DFT results

WNb2Mo3Co7 (#160) (+0.75% biaxial strain in the (11-20) plane) was studied in MACE-MPA-0 (machine-learned potential), where its volume equals 13.2 Å³ per atom.